Computed values

Task: estimate the DFT-r2SCAN result for MgPt5As [P4/mmm].
Answer: platinum 5d density of states at the Fermi energy per eV per platinum atom 0.43, arsenic 4s density of states at the Fermi energy per eV per arsenic atom 0.019 and arsenic 4p density of states at the Fermi energy per eV per arsenic atom 0.14

Task: estimate the DFT-r2SCAN result for LaAgC [C2/m].
Answer: lanthanum 5d density of states at the Fermi energy per eV per lanthanum atom 0.68, lanthanum 4f density of states at the Fermi energy per eV per lanthanum atom 0.10, silver 4d density of states at the Fermi energy per eV per silver atom 0.027 and carbon 2p density of states at the Fermi energy per eV per carbon atom 0.26

Task: estimate the DFT-r2SCAN result for Ca<sub>5</sub>Si<sub>4</sub> [C2/m].
Answer: calcium 3d density of states at the Fermi energy per eV per calcium atom 0.36 and silicon 3p density of states at the Fermi energy per eV per silicon atom 0.17

Q: What does DFT-r2SCAN give for CaLaAu<sub>2</sub>Zn<sub>2</sub> [P-3m1]?
A: The calcium 3d density of states at the Fermi energy per eV per calcium atom is 0.48, the lanthanum 5d density of states at the Fermi energy per eV per lanthanum atom is 1.13, the lanthanum 4f density of states at the Fermi energy per eV per lanthanum atom is 0.14, the gold 5d density of states at the Fermi energy per eV per gold atom is 0.050 and the zinc 3d density of states at the Fermi energy per eV per zinc atom is 0.006.